DFT results

ZB GaAs, complex of a Ga-on-As antisite defect and a substitutional Si impurity at the As site, charge +1, spin 1, about Cs symmetry, nucleus: As with 4 Ga at 2.43 to 2.47 Å, 4.03 Å from the atom with the most spin, mean of 2 alike by PBEsol on HSE06 geometries (remark: the ground state is unsure; a mean over unlike nuclei or directions; not a gapped ground state in this method) => ⁷⁵As nuclear quadrupole coupling constant 15.3 MHz, site spin magnetisation (Voronoi-cell integration) 0.050 electrons